compound	case	functional	remark	result
OH-terminated m-HfO₂(001) (7.6 bridging OH nm⁻²)	C atom (in CHO2; bonded to H and 2 O) of reacted HCOOH (split into CHO2 (on Hf) and H (on O)), surface concentration Γ = 0.95 nm⁻²	PBEsol ΔSCF on r²SCAN+rVV10 geometries	not checked against measurements; other products may be lower; less sure, as electrons probably drifted into a level that the hole pulls down	C 1s binding energy shift vs. gaseous HCOOH (reference C bonded to H and 2 O) -2.11 eV
dimerized Si(100) (2×1) with a monolayer of Cl, one on each dimer atom	C atom (in C2H2; bonded to H and C, and to Cl of the surface) of reacted C2H2 (turned into C2H2Cl (with Cl from the slab, on Si)), surface concentration Γ = 0.85 nm⁻²	HSE06 ΔSCF on r²SCAN+rVV10 geometries	not checked against measurements; other products may be lower; less sure, as electrons probably drifted into a level that the hole pulls down	C 1s core-electron binding energy shift (ΔCEBE) from the C with bonded neighbours H and C in C₂H₂ vapour -0.52 eV
SiO2 on the polar faces of 4H-SiC	C atom (bonded to 4 Si at 1.86 to 1.90 Å; 3.2 Å from the defect's centre; 0.7 Å into the 4H-SiC from the interface at the C face (000-1) of 4H-SiC) at Si on C's site (charge 0; 0.4 Å into the 4H-SiC from the interface at the C face (000-1) of 4H-SiC) in a stack	HSE06 ΔSCF	atoms' shifts narrowly missed their lab check; one small model of the interface	shift in the carbon 1s core-electron binding energy from its mean inside the pristine 4H-SiC 0.09 eV
F/AlN(0001) at θ = 0.75 F per surface Al	C atom (bonded to 3 H and N; C-N 1.45 Å; one of 6 alike) of intact adsorbed Hf(NMe2)4, surface concentration Γ = 1.00 nm⁻²	HSE06 ΔSCF on r²SCAN+rVV10 geometries	not checked against measurements; the slab has an unscreened polarization field; partly dissociated, with a bond stretched by over 18%; a bond of the surface opens	carbon 1s core-electron binding-energy shift relative to C bonded to 3 H and N in gaseous Hf(NMe2)4, averaged over 8 such atoms 0.36 eV
gaseous benzenethiol (PhSH)	C atom (bonded to H and 2 C; C-C 1.39 Å; the lower in binding energy of 2 such), isolated molecular species	all-electron r²SCAN ΔSCF on r²SCAN+rVV10 geometries	-	ΔEB(C 1s) relative to C bound to 4 H in CH₄(g) -0.76 eV
α-cristobalite SiO₂(101) slab with single (Q3) silanols at a coverage of 4.9 nm⁻²	C atom (in a molecule with no bond to the surface; bonded to H and 2 C; one of 5 alike) of intact adsorbed benzaldehyde, surface concentration Γ = 0.61 nm⁻²	HSE06 ΔSCF on r²SCAN+rVV10 geometries	not checked against measurements	core-level C 1s binding-energy shift (relative to C bonded to H and 2 C in gaseous benzaldehyde, a mean over 5 such atoms) -0.16 eV
Ru(0001), with a quarter layer of O in hcp hollows (2×2)	C atom (in C7H9Ru; bonded to H, 2 C and Ru; one of 4 alike) of the adsorbed product of the step Ru(EtCp)2 → Ru(EtCp)* + EtCp*, coverage 0.99 per nm²	PBEsol ΔSCF on r²SCAN+rVV10 geometries	not checked against measurements; the product may have lower forms	core-level C 1s binding-energy shift (relative to C bonded to H, 2 C and Ru in gaseous Ru(EtCp)2, the lower in binding energy of 2 such, after adding the adsorbate-free surface's work function) 0.25 eV
bare Ta(110)	C atom (bonded to 2 H, O and C) of intact adsorbed EtOH, coverage 0.81 per nm²	RPBE ΔSCF on r²SCAN+rVV10 geometries	not checked against measurements; at best metastable, as a reacted form is lower	core-level C 1s binding-energy shift (relative to C bonded to 2 H, O and C in gaseous EtOH, after adding the adsorbate-free surface's work function) -1.10 eV
clean MgO(100) surface	C atom (in a molecule with no bond to the surface; bonded to H, 2 C and Ru; one of 8 alike) of intact adsorbed Ru(EtCp)2, surface concentration Γ = 0.71 nm⁻²	r²SCAN ΔSCF on r²SCAN+rVV10 geometries	not checked against measurements	core-level C 1s binding-energy shift (relative to C bonded to H, 2 C and Ru in gaseous Ru(EtCp)2, a mean over 8 such atoms) -0.61 eV; initial-state part of the C 1s shift (relative to C bonded to H, 2 C and Ru in gaseous Ru(EtCp)2, a mean over 8 such atoms) 0.04 eV; final-state (screening) part of the C 1s shift (relative to C bonded to H, 2 C and Ru in gaseous Ru(EtCp)2, a mean over 8 such atoms) -0.65 eV
clean anatase TiO₂(101)	C atom (bonded to 3 H and C) of intact adsorbed EtCOOH, surface concentration Γ = 0.86 nm⁻²	PBEsol ΔSCF on r²SCAN+rVV10 geometries	not checked against measurements	core-level shift of C 1s with respect to the C bonded to 3 H and C in gaseous propanoic acid -0.50 eV
(0001)-oriented α-Al₂O₃ with its surface hydroxylated to 15.3 bridging OH per nm²	C atom (in C2H6Ga; bonded to 3 H and Ga; one of 2 alike) of the adsorbed product of the step O-H* + GaMe3 → O-GaMe2* + CH4, surface concentration Γ = 0.73 nm⁻²	HSE06 ΔSCF on r²SCAN+rVV10 geometries	not checked against measurements; the product may have lower forms	C 1s binding energy shift with respect to C bound to 3 H and one Ga in gaseous trimethylgallium -1.99 eV
bare TiN(100)	C atom (bonded to 2 H, N and C; C-N 1.48 Å, C-C 1.52 Å; one of 3 alike) of intact adsorbed Hf(NEtMe)4, coverage 0.56 per nm²	RPBE ΔSCF on r²SCAN+rVV10 geometries	not checked against measurements; the hole is probably overscreened in this small cell	core-level C 1s binding-energy shift (relative to C bonded to 2 H, N and C in gaseous Hf(NEtMe)4, after adding the adsorbate-free surface's work function) -1.47 eV
hydroxylated (0001) slab of hexagonal La₂O₃ (OH coverage: 10.0 nm⁻²)	C atom (in CH3AlCl; bonded to 3 H and Al) of the adsorbed product of the step O-H* + AlMe2Cl → O-AlMeCl* + CH4, surface concentration Γ = 0.83 nm⁻²	PBEsol ΔSCF on r²SCAN+rVV10 geometries	not checked against measurements; one of several forms of this termination; the surface is metastable, as it has a lower form; the product may have lower forms; a little less sure, as it converged slowly	ΔEB(C 1s) relative to gaseous Me2AlCl (reference C bound to 3 H and Al) -2.37 eV
half-monolayer (2×1) phase of O in triply coordinated sites on Mo(110)	C atom (in C6H16NSi; bonded to 3 H and C; one of 4 alike) of reacted SiH3(NiPr2) (split into C6H16NSi (on O) and H (on Mo)), surface concentration Γ = 0.89 nm⁻²	r²SCAN ΔSCF on r²SCAN+rVV10 geometries	not checked against measurements; other products may be lower; the hole is probably overscreened in this small cell	vacuum-referenced C 1s binding-energy shift (work function of the adsorbate-free surface added) vs. gas-phase SiH₃(NiPr₂) (C bonded to 3 H and C) 0.13 eV
indium phosphide (InP)	P antisite on the In site neighboring P-site C, charge +1, atom: C with 1 P at 1.78 Å and 3 In at 2.36 Å, part of the defect	HSE06 ΔSCF on r²SCAN geometries	such values missed their lab check; one k-point can split like atoms by about 0.3 eV	C 1s core-level shift with respect to C_P in the -1 charge state 1.33 eV
hydroxylated bixbyite Y₂O₃(111) surface with 3.1 bridging OH groups per nm²	C atom (in C2H3O2; bonded to 3 H and C) of reacted acetic acid (split into C2H3O2 (on Y) and H (on O)), surface concentration Γ = 0.52 nm⁻²	HSE06 ΔSCF on r²SCAN+rVV10 geometries	not checked against measurements; other products may be lower	C 1s CLS vs. the C site with 3 H and one C as bonded neighbors in gas-phase AcOH -1.62 eV
uncovered (0001) face of cobalt	C atom (in C2H5; bonded to 3 H and C) of the adsorbed product of the step ZnEt* → Zn* + Et* (earlier: ZnEt2 dissociates at its bond to Et), surface concentration Γ = 1.19 nm⁻²	PBEsol ΔSCF on r²SCAN+rVV10 geometries	not checked against measurements; the product may have lower forms	C 1s core-level shift vs. C bonded to 3 H and C in gaseous DEZ (adsorbate-free surface work function added) -0.73 eV
bare Al(111)	C atom (in CH2; bonded to 2 H, and to 2 Al of the surface) of the adsorbed product of the step Me* → CH2* + H* (earlier: Me is adsorbed alone), coverage 0.91 per nm²	RPBE ΔSCF on r²SCAN+rVV10 geometries	not checked against measurements; the product may have lower forms	XPS chemical shift of C 1s vs. C bonded to 4 H in CH₄(g) (adsorbate-free surface work function added) -4.31 eV
clean (0001) surface of β-Si₃N₄	C atom (bonded to 3 H and C; 1.9 Å above the adsorbate-free surface's top heavy atom) of intact adsorbed Si(OEt)4, surface concentration Γ = 0.67 nm⁻²	HSE06 ΔSCF on r²SCAN+rVV10 geometries	not checked against measurements; the surface is metastable, as it has a lower form; partly dissociated, with a bond stretched by over 18%	core-level C 1s binding-energy shift relative to C bonded to 3 H and C in gaseous Si(OEt)4 0.59 eV
uncovered (100) face of copper	C atom (bonded to 3 H and N; one of 6 alike) of intact adsorbed HfCp(NMe2)3, surface concentration Γ = 0.99 nm⁻²	r²SCAN ΔSCF on r²SCAN+rVV10 geometries	not checked against measurements	ΔBE(C 1s) vs. C bonded to 3 H and N in HfCp(NMe2)3(g) (adsorbate-free surface work function added) -0.36 eV; initial-state part of the C 1s shift (relative to C bonded to 3 H and N in gaseous HfCp(NMe2)3, after adding the adsorbate-free surface's work function) 1.89 eV; final-state (screening) part of the C 1s shift (relative to C bonded to 3 H and N in gaseous HfCp(NMe2)3, after adding the adsorbate-free surface's work function) -2.25 eV
half-monolayer (2×1) phase of O in triply coordinated sites on W(110)	C atom (in C2H5S; bonded to 3 H and C) of reacted EtSH (split into C2H5S (on W) and H (on W)), surface concentration Γ = 0.88 nm⁻²	RPBE ΔSCF on r²SCAN+rVV10 geometries	not checked against measurements; other products may be lower	core-level C 1s binding-energy shift (relative to C bonded to 3 H and C in gaseous EtSH, after adding the adsorbate-free surface's work function) -1.06 eV
Pt(111), with a quarter layer of O in fcc hollows (2×2)	C atom (in C2H3O; bonded to 3 H and C) of reacted acetic acid (split into C2H3O (on O and Pt) and OH (on Pt)), coverage 0.94 per nm²	RPBE ΔSCF on r²SCAN+rVV10 geometries	not checked against measurements; other products may be lower	vacuum-referenced C 1s binding-energy shift (work function of the adsorbate-free surface added) vs. gas-phase AcOH (C bonded to 3 H and C) -1.47 eV
bare diamond(100), with symmetric dimers (2×1)	C atom (in C8H23HfN4; bonded to 3 H and N; one of 7 alike) of reacted Hf(NMe2)4 (split into C8H23HfN4 (on C) and H (on C)), coverage 0.99 per nm²	HSE06 ΔSCF on r²SCAN+rVV10 geometries	not checked against measurements; other products may be lower	carbon 1s core-electron binding-energy shift relative to C bonded to 3 H and N in gaseous Hf(NMe2)4, averaged over 8 such atoms 0.09 eV
bare CoSi2(111), ending in a Si-Co-Si trilayer	C atom (bonded to H and 2 C; one of 3 alike) of intact adsorbed NiCp2, coverage 0.91 per nm²	RPBE ΔSCF on r²SCAN+rVV10 geometries	not checked against measurements; partly dissociated, with a bond stretched by over 18%	XPS chemical shift of C 1s vs. C bonded to 4 H in CH₄(g) (adsorbate-free surface work function added) -2.07 eV
bare 4H-polytype SiC(112̄0)	C atom (in C4H12NSi; bonded to 3 H and N; one of 2 alike) of reacted SiMe3(NMe2) (split into C4H12NSi (on C and Si) and CH3 (on Si)), surface concentration Γ = 0.93 nm⁻²	r²SCAN ΔSCF on r²SCAN+rVV10 geometries	not checked against measurements; other products may be lower	C 1s binding energy shift vs. C bound to 3 H and N in gas-phase DMATMS 0.01 eV; initial-state contribution to the C 1s core-level shift relative to C bonded to 3 H and N in gas-phase SiMe3(NMe2) 1.74 eV; screening part of the carbon 1s core-level shift measured from C with 3 H and one N as bonded neighbours in SiMe3(NMe2) vapour -1.73 eV
Si0.5Ge0.5(100)-(2×1), with one H on each dimer atom	C atom (in C6H18AlN3; bonded to 3 H and N; C-N 1.46 Å; one of 4 alike) of reacted Al(NMe2)3 (inserted into a surface Ge-Si bond), coverage 0.82 per nm²	PBEsol ΔSCF on r²SCAN+rVV10 geometries	not checked against measurements; one random arrangement of the alloy; other products may be lower	ΔEB(C 1s) relative to C bonded to 3 H and N in Al(NMe2)3(g) -1.31 eV
uncovered (111) face of iridium	C atom (bonded to 3 H and C; one of 4 alike) of intact adsorbed SiH2(NEt2)2, surface concentration Γ = 0.63 nm⁻²	PBEsol ΔSCF on r²SCAN+rVV10 geometries	not checked against measurements; at best metastable, as a reacted form is lower	core-level C 1s binding-energy shift (relative to C bonded to 3 H and C in gaseous SiH2(NEt2)2, after adding the adsorbate-free surface's work function) -0.48 eV
uncovered, distorted (100) face of TaN in its cubic phase	C atom (bonded to 2 H and 2 C; 3.0 Å above the adsorbate-free surface's top heavy atom) of intact adsorbed BuSH, surface concentration Γ = 0.65 nm⁻²	RPBE ΔSCF on r²SCAN+rVV10 geometries	not checked against measurements; the thin slab distorts; the surface is metastable, as it has a lower form; the slab is probably too thin, so it may be 0.4 eV off; the hole is probably overscreened in this small cell	core-level C 1s binding-energy shift (relative to C bonded to 2 H and 2 C in gaseous BuSH, 1.52 and 1.53 Å from its heavy neighbours, after adding the adsorbate-free surface's work function) -1.38 eV
bare NiSi(010), in the setting Pnma, whose b is the shortest axis	C atom (bonded to H, 2 C and Co; one of 5 alike) of intact adsorbed CoCp2, coverage 0.89 per nm²	r²SCAN ΔSCF on r²SCAN+rVV10 geometries	not checked against measurements; the thin slab distorts; the surface is metastable, as it has a lower form; partly dissociated, with a bond stretched by over 18%; a bond of the surface opens	XPS chemical shift of C 1s vs. C bonded to 4 H in CH₄(g) (adsorbate-free surface work function added) -1.47 eV; C 1s binding-energy shift excluding final-state relaxation, with the pre-adsorption surface work function added (reference: C bonded to 4 H in gas-phase CH₄) 2.38 eV; final-state (FS) term of the C 1s CLS (ref. C bound to 4 H in CH₄ gas, adsorbate-free surface WF added) -3.85 eV
Ge(100)-(2×1), with one H on each dimer atom	C atom (in C6H18N3Sn; bonded to 3 H and N; one of 6 alike) of the adsorbed product of the step Ge-H* + Sn(NMe2)4 → Ge-Sn(NMe2)3* + HNMe2, coverage 0.78 per nm²	r²SCAN ΔSCF on r²SCAN+rVV10 geometries	not checked against measurements; the product may have lower forms	shift in C 1s binding energy from that of C bonded to 3 H and N in tetrakis(dimethylamido)tin(IV) vapour -1.16 eV; initial-state contribution to the C 1s core-level shift relative to C bonded to 3 H and N in gas-phase Sn(NMe2)4 0.07 eV; final-state effect in the C 1s core-level binding energy shift with respect to C coordinated to 3 H and N in gas-phase TDMASn -1.23 eV
hydroxylated monoclinic ZrO2(-111), with 4.5 bridging OH per nm²	C atom (bonded to 2 O and C) of intact adsorbed tBuCOOH, coverage 0.75 per nm²	HSE06 ΔSCF on r²SCAN+rVV10 geometries	not checked against measurements; at best metastable, as a reacted form is lower; less sure, as electrons probably drifted into a level that the hole pulls down	core-level C 1s binding-energy shift (relative to C bonded to 2 O and C in gaseous tBuCOOH) -0.71 eV
uncovered (0001) face of titanium	C atom (in C5H7O; bonded to H and 2 C, and to Ti of the surface) of reacted acetylacetone (enol) (split into C5H7O (on Ti), O (on Ti) and H (on Ti)), surface concentration Γ = 0.84 nm⁻²	PBEsol ΔSCF on r²SCAN+rVV10 geometries	not checked against measurements; other products may be lower	core-level C 1s binding-energy shift (relative to C bonded to H and 2 C in gaseous Hacac, after adding the adsorbate-free surface's work function) -1.68 eV